An O atom (bonded to 2 In and 1 Ga; 2.81 Å from the defect) at interstitial H (charge +1; as a hydroxyl; nearest metals Ga at 2.4 Å, In at 2.7 Å, In at 2.8 Å, Ga at 2.9 Å and Zn at 3.0 Å) in amorphous indium gallium zinc oxide with an atomic ratio of In:Ga:Zn = 2:1:1 was studied in DFT (r2SCAN) (remark: not checked against measurements; a learned potential made the glass; without the cell's charged background, about 0.2 eV higher per unit of positive charge; with the core hole its sign may differ), where its initial-state O 1s binding energy relative to the average for oxygen in the defect-free film equals -0.08 eV and its defect-induced initial-state shift in the O 1s binding energy of the same atom equals 0.13 eV.
Within transition-state theory on HSE06-D3(BJ)//r²SCAN+rVV10, the reaction OH* + Hthd → thd* + H2O (Hthd = 2,2,6,6-tetramethyl-3,5-heptanedione (enol)) on amorphous SiO2 with 4.1 OH per 100 Å² of surface (at a gas pressure of 10 Pa, in a 1.45 nm² simulation cell) (remark: r2SCAN+rVV10 missed its lab check on sticking probabilities; one patch of a glass that a learned potential made; the slab has a lower form) is found to have a log10 of the net turnover frequency in s⁻¹ at 150 °C, neglecting competing reactions of -3.5, a log10 of the net turnover frequency in s⁻¹ at 250 °C, neglecting competing reactions of -2.9, a log10 of the net turnover frequency in s⁻¹ at 350 °C, neglecting competing reactions of -2.9 and a log10 of the net turnover frequency in s⁻¹ at 450 °C, neglecting competing reactions of -2.8.
Within ωB97M-V/SMD//B3LYP-D4, scission of the Si–N bond in a corner Si(OH)-NH moiety of the Si4(NH)6 cage, a molecular model of silicon nitride with H substituents at the remaining corners, by HF in an aqueous medium (with 3 extra explicit water molecules and 1 M etchant, via an associative route) (remark: this method missed its lab check) is found to have a Gibbs free energy of the reactant complex relative to the separated reactants at 25 °C of -3.2 kJ/mol, a relative Gibbs energy of TS1 (Si-F formation, 25 °C, separated reactants taken as zero) of 11.7 kJ/mol, a ΔGIM relative to the sum of the isolated reactants (adduct intermediate, T = 25 °C) of -46.3 kJ/mol, a Gibbs free energy of TS2 (Si–N bond cleavage) relative to the separated reactants at 25 °C of -44.1 kJ/mol and a relative Gibbs energy of the post-reaction complex (25 °C, separated reactants as zero) of -109.6 kJ/mol.
Within harmonic transition-state theory on RPBE//rev-vdW-DF2, BI3(ads) → BI2(ads) + I(ads) on Mo(110) at a B precoverage of 23.2 nm⁻² (surface cell area 1.12 nm²) is found to have a 300 °C reverse rate constant per site at unit coverages, log10(k/s⁻¹) of 4.8 and a reactive sticking coefficient at 300 °C (log10) of -4.0.
Within HSE06 on r²SCAN geometries, a Ga atom (bonded to 4 O; 3.43 Å from the defect) at an O vacancy holding two H (charge 0; as two H on metals; the missing O was bonded to 1 In and 2 Ga; nearest metals Ga at 1.9 Å, Ga at 2.0 Å, In at 2.2 Å, In at 3.5 Å and Ga at 3.7 Å) in amorphous In-Ga-O with In:Ga = 1:1 (remark: such values missed their lab check; a learned potential made the glass) is found to have a ⁷¹Ga C_Q of -15.2 MHz.
the gas-phase reaction Zn(acac)2(NMe3) → Zn(acac)2 + NMe3 (acac: acetylacetonato) was studied in a collision-limit estimate on r²SCAN-D4//PBE0-D3(BJ) (remark: not checked against measurements; at the collision or kT/h limit), where its upper bound on log10(k∞/s⁻¹) at 300 °C equals 13.1.
Within HSE06 on r²SCAN geometries, a Zn atom (bonded to 4 O; 3.86 Å from the defect) at an O vacancy holding two H (charge +2; as one H on metal and a hydroxyl; the missing O was bonded to 2 In and 2 Zn; nearest metals Zn at 1.9 Å, In at 2.0 Å, In at 2.3 Å, Zn at 3.0 Å and Zn at 3.5 Å) in amorphous In-Zn-O with In:Zn = 1:2 (remark: such values missed their lab check; a learned potential made the glass) is found to have a ⁶⁷Zn quadrupole coupling constant (C_Q) of 18.5 MHz.
An In atom (bonded to 5 O; to 6 O without the defect; 2.80 Å from the defect) at an O vacancy holding one H (charge +1; as H on metal; the missing O was bonded to 3 In; nearest metals In at 2.3 Å, In at 2.7 Å, In at 2.8 Å, In at 2.8 Å and In at 3.6 Å) in In2O3 with an amorphous structure was studied in LAK on r²SCAN geometries (remark: such values missed their lab check, which had only other elements; a learned potential made the glass), where its ¹¹⁵In NMR quadrupolar coupling parameter C_Q equals 367 MHz.
the reaction Ti(N(CH3)2)2(C2H5)Cl* → Ti(N(CH3)2)2Cl* + C2H5* on Al-terminated Al3Ti(110) was studied in rev-vdW-DF2 (remark: this method missed its lab check), where its activation energy from the adsorbed reactant equals 0.68 eV.
Within LAK on r²SCAN geometries, an O atom (bonded to 1 In, 1 Ga and 1 Zn; 3.18 Å from the defect) at an O vacancy holding one H (charge +1; as H on metal; the missing O was bonded to 2 In and 1 Ga; nearest metals Ga at 1.8 Å, In at 2.3 Å, In at 2.4 Å, Ga at 3.3 Å and In at 3.4 Å) in amorphous InGaZnO4 of low density (5.24 g/cm³) (remark: such values missed their lab check; a learned potential made the glass) is found to have a ¹⁷O quadrupole coupling constant (C_Q) of 4.87 MHz.
Within scalar-relativistic r²SCAN, a neutral Kr atom interacting with a neutral Nb atom in vacuum (state: lowest found, energy reference: free atoms) (remark: not checked against measurements) is found to have an interaction potential at an internuclear distance of 0.7 Å of 722.2 eV, an interaction potential at an internuclear distance of 0.8 Å of 455.3 eV, an interaction potential at an internuclear distance of 0.9 Å of 296.5 eV, an interaction potential at an internuclear distance of 1 Å of 196.0 eV, an interaction potential at an internuclear distance of 1.1 Å of 131.0 eV and an interaction potential at an internuclear distance of 1.2 Å of 88.53 eV.
the gas-phase dissociative ionization e⁻ + GeH3(NEt2) → GeH3⁺ + NEt2 + 2 e⁻ was studied in r²SCAN-D4//ωB97X-D3(BJ) (remark: not checked against measurements), where its thermodynamic energy threshold E_thr at 0 K equals 10.81 eV.
CCCCC* → CCCC* + C* on the Al-terminated θ-CuAl2 (001) surface was studied in harmonic transition-state theory on r²SCAN+rVV10//rev-vdW-DF2 (remark: the same calculation in rev-vdW-DF2 missed its lab check on barriers; the surface itself rearranges), where its log₁₀ of the forward rate constant kf (s⁻¹) at 200 °C equals -9.3, its log₁₀ of the forward rate constant kf (s⁻¹) at 300 °C equals -5.4, its log₁₀ of the forward rate constant kf (s⁻¹) at 400 °C equals -2.7 and its 300 °C reverse rate constant per site at unit coverages, log10(k/s⁻¹) equals 0.3.
Within DFT (r2SCAN), an O atom (bonded to 3 In and 1 Zn; 3.83 Å from the defect) at interstitial H (charge -1; as H on metal; nearest metals In at 1.7 Å, In at 2.1 Å, In at 3.1 Å, Ga at 3.2 Å and Ga at 3.4 Å) in amorphous indium gallium zinc oxide with an atomic ratio of In:Ga:Zn = 4:1:1 (remark: such values missed their lab check; a learned potential made the glass; usually not the lowest form at this charge) is found to have a ¹⁷O quadrupole coupling constant (C_Q) of 5.05 MHz and a ηQ of 0.39.
monoclinic HfO2 in P21/c symmetry with an Ce fraction of 6.25% on the cation sites, dopants occupying neighbouring cation planes in turn, the planes normal to c of the polar phase (fully relaxed Hf30Ce2O64 supercell) was studied in r²SCAN+rVV10, where its average AIM (Bader) charge of Ce equals 2.40 e, its average AIM (Bader) charge of Hf equals 2.72 e and its average AIM (Bader) charge of O equals -1.35 e.
The reaction GeCl2(g) → GeCl2* (addition to dangling bonds; the Ge atom bridges the two sites) at two bonded surface atoms (bare Si and bare Si) on otherwise H-covered Si(110) (1.25 nm² cell) was studied in transition-state theory on rev-vdW-DF2//r²SCAN+rVV10 (remark: r2SCAN+rVV10 missed its lab check on barriers; a barrierless path may exist; a lower path may exist), where its log10 of the reaction rate per free site in s⁻¹ from the gas at 1 Torr and 800 °C equals 4.4, its log10 of the reaction rate per free site in s⁻¹ from the gas at 1 Torr and 1000 °C equals 4.0, its log10 k (s⁻¹) for barrier crossing from the adsorbed state, 400 °C equals 11.4, its log10 k (s⁻¹) for barrier crossing from the adsorbed state, 600 °C equals 11.6, its log10 k (s⁻¹) for barrier crossing from the adsorbed state, 800 °C equals 11.8 and its log10 k (s⁻¹) for barrier crossing from the adsorbed state, 1000 °C equals 11.9.
amorphous In-Zn oxide (In:Zn = 1:1) (defect-free, quenched sample 4) was studied in HSE06 ΔSCF on r²SCAN geometries (remark: such values missed their lab check; a learned potential made the glass), where its Δ(ΔBE) vs. crystalline In2O3 (mean O 1s BE minus mean In 3d BE) equals -0.14 eV and its Δ(ΔBE) vs. crystalline ZnO (mean O 1s BE minus mean Zn 2p BE) equals -0.55 eV.
A C_N center in beta-trisilicon tetranitride (No. 176) (N site in a shell of 3 Si, mean radius 1.73 Å, charge states 0 and -1 with net moments of 1 μB and 0 μB respectively, the -1 state being metastable) was studied in DD-r²SCAN (remark: such barriers missed their lab check, and real ones can be far lower), where its classical barrier for electron capture at charge state 0 (configuration-coordinate diagram) equals 2.38 eV, its Marcus electron-capture barrier, q = 0 equals 2.43 eV, its classical hole trapping barrier from configuration-coordinate potential energy curves, defect charge -1 before capture equals 1.71 eV and its Marcus hole-capture barrier, q = -1 equals 1.43 eV.
An O atom (of a hydroxyl; neighbours Ga at 1.85 Å (which has 5 O), Ga at 2.04 Å (5 O); H at 0.982 Å; 0.98 Å from the defect) at interstitial H (charge +1; as a hydroxyl; nearest metals Zn at 2.4 Å, Ga at 2.4 Å, Ga at 2.5 Å, Ga at 2.5 Å and Zn at 2.6 Å) in amorphous indium gallium zinc oxide with an atomic ratio of In:Ga:Zn = 1:3:6 was studied in r²SCAN with a full core hole (remark: such values missed their lab check; a learned potential made the glass; includes a lasting rearrangement of the glass), where its O K-edge XAS onset shift vs. the same atom in the defect-free structure equals 2.03 eV and its O K-edge XANES centroid shift (same atom, with defect minus without) equals 0.91 eV.
the reaction BCl2* → BCl* + Cl* on Cu(111) was studied in rev-vdW-DF2, where its dTS(B-Cl), breaking bond equals 2.29 Å, its ν‡ (magnitude of the imaginary frequency, fixed slab) equals 192 cm-1, its net atomic Bader charges summed over the adsorbate in the transition state equals -0.42 e and its ΔE_ZPE‡ for the forward reaction equals -0.02 eV.
A surface Ru atom (bonded to H and 9 Ru, and to C of the adsorbate; level with the adsorbate-free surface's top heavy atom; one of 2 alike) beside intact adsorbed C2H4 on adsorbate-free Ru (0001) facet (at a coverage of 0.99/nm²) was studied in r²SCAN ΔSCF on r²SCAN+rVV10 geometries, where its binding energy Eb of the ruthenium 3d5/2 level with respect to the Fermi energy after calibration to one experimental line equals 279.75 eV, its Ru 3d5/2 relative binding energy (substrate line set to zero) equals -0.25 eV, its Ru 3d5/2 BE shift from the substrate line (initial-state part only) equals -0.22 eV and its Ru 3d5/2 XPS shift due to final-state effects, measured from the substrate's own peak equals -0.03 eV.
An O atom (bonded to 2 In and 1 Ga at 2.03 to 2.16 Å) in amorphous In-Ga-Zn oxide (In:Ga:Zn = 4:2:3) (defect-free, quenched sample 2) was studied in LAK on r²SCAN geometries (remark: such values missed their lab check; a learned potential made the glass), where its ¹⁷O quadrupole coupling constant (C_Q) equals 3.91 MHz.
The reaction Si-C + HBr → Si-Br + H-C of one molecule with one Si-C bond in amorphous SiBCN with 8% H (modelled as Si28B24N54C8H10) (at one 1.77 Å bond picked for a low product, with the attacked Si bonded to 2 N and 1 C, and the leaving C to 1 B and 2 Si at angles of 110° and 117° to the bond, in the product) was studied in r²SCAN+rVV10 (remark: the glass is a bond-switching model; other bonds change too; the molecule splits at another bond first; the attacked bond doesn't fully break), where its Bader charge on the attacked Si atom equals 2.87 e, its QTAIM charge of the leaving C atom equals -2.06 e, its atoms-in-molecules (AIM) net charge of the molecule's bromine equals -0.70 e and its QTAIM charge of the transferred H atom equals 0.07 e.
Within DFT (r2SCAN), wurtzite GaN with La on 16.7% of the cation sites ((0001) film at -3% biaxial strain, one quasi-random Ga40La8N48 cell) (remark: not checked against measurements) is found to have a vL along c at constant D of 7.05 km/s.
A surface O atom (bonded to H and Si, and to Hf of the adsorbate; donating an H bond to O; level with the adsorbate-free surface's top heavy atom; one of 3 alike) beside intact adsorbed HfI4 on 4H-SiC(0001), with one OH on each top Si atom (coverage 1.02 per nm²) was studied in r²SCAN on r²SCAN+rVV10 geometries (remark: an idealized termination), where its ground-state Bader charge of O equals -1.48 e, its final-state Bader charge of O, including the core-hole charge equals -0.92 e and its range of initial-state O 1s core-level shifts among like atoms (max − min) equals 0.16 eV.
Interstitial Ni in ferroelectric LiNbO3 (R3c) (with the pure elements as reservoirs) was studied in hybrid DFT (HSE06) (remark: a lower state may be missing; a hybrid suits this metal reservoir poorly; not checked against measurements), where its midgap formation energy equals -0.89 eV, its stable charge state q at midgap EF equals 2 e, its E_form at the VBM (q = +4) equals -9.26 eV, its E_form at the VBM (q = +3) equals -7.72 eV, its E_form at the VBM (q = +2) equals -6.12 eV and its E_form at the VBM (q = +1) equals -1.72 eV.
1/2[1-10](110) slip in titanium(IV) carbide (TiC) (No. 225) (3% out-of-plane compression, with work against the resulting constant stress counted in the energy) was studied in RPBE on r²SCAN geometries (remark: not checked against measurements), where its unstable SFE with out-of-plane relaxation only equals 2864 mJ/m².
An O atom (neighbours Ga at 1.83 Å (which has 5 O), In at 2.10 Å (5 O), In at 2.16 Å (4 O); 3.34 Å from the defect) at an O vacancy (charge 0; the missing O was bonded to 3 In and 1 Zn; nearest metals In at 1.7 Å, In at 1.8 Å, In at 2.7 Å, Zn at 2.7 Å and In at 3.6 Å) in amorphous indium gallium zinc oxide with an atomic ratio of In:Ga:Zn = 5:1:3 (spectral broadening 1 eV, measured ZnO peak used as the energy calibration standard) was studied in r²SCAN with a full core hole (remark: not checked against measurements; a learned potential made the glass), where its O K-edge XANES peak height (absolute cross section, peak 1 of 3) equals 0.87 Mb, its O K-edge absorption cross section at the 2nd of 3 peaks equals 0.90 Mb and its σ_abs at the 3rd of 3 O K-edge peaks equals 0.35 Mb.
Ga_i diffusion in α-aluminum(III) oxide (path: the lowest for long-range travel, charge +3) was studied in hybrid DFT (HSE06) (remark: not checked against measurements), where its migration energy barrier equals 2.82 eV.
Within r²SCAN+rVV10, CoCp(CO)2 adsorbed on Si0.5Ge0.5(100)-(2×1), with one Cl on each dimer atom (adsorbed as the whole molecule, 0.82 per square nanometre) (remark: one random arrangement of the alloy) is found to have a Bader charge on the adsorbate (net, positive for electron loss) of 0.04 e and a change in vacuum level on adsorption of -0.31 eV.
wurtzite Al0.75Sc0.25N with La on 16.7% of the cation sites ((0001) film at -3% biaxial strain, one quasi-random Al28Sc12La8N48 cell, lowest unconstrained path found for polarization reversal in 48 formula units) was studied in DFT (r2SCAN) (remark: not checked against measurements; the path passes a structure below both polar states; the saddle is unconfirmed), where its ΔEsw (switching barrier) equals 13.8 meV per formula unit.
Within hybrid DFT (HSE06), the (H_i + V_Ga) complex in gallium monoarsenide (GaAs) (charge 0, spin 1, about Cs symmetry, nucleus: As with 4 Ga at 2.45 to 2.47 Å, 4.04 Å from the atom with the most spin, mean of 2 alike) (remark: the ground state is unsure; the isotropic part lacks core polarization; in a test radical the isotropic part was over 25% off the all-electron value) is found to have a ⁷⁵As principal hyperfine coupling constant of smallest magnitude of -1.27 MHz, an intermediate-magnitude principal value of the ⁷⁵As hyperfine tensor of -1.59 MHz and a largest-magnitude principal value of the ⁷⁵As hyperfine tensor of 23.2 MHz.